Calculated properties

## amorphous Al2O3 with 7.2×10¹⁴ OH/cm², reaction O-H* + MoCl5 → O-MoCl4* + HCl at a full inhibitor layer of butanoic acid (bound by nPrCOOH + OH* → C4H7O2* + H2O; 4.5 per nm²), supercell area 1.11 nm², p_gas = 10 Pa
transition-state theory on optB88-vdW//r²SCAN+rVV10 results
remark: not checked against measurements; from a constrained structure, not a true saddle; one patch of a glass that a learned potential made; the final products' energy is unknown; the slab has a lower form; with estimated vibrations
log10(r_net / s⁻¹) per site at 250 °C, competing reactions neglected: -33.9
log10(r_net / s⁻¹) per site at 400 °C, competing reactions neglected: -26.9
log10(r_net / s⁻¹) per site at 550 °C, competing reactions neglected: -22.4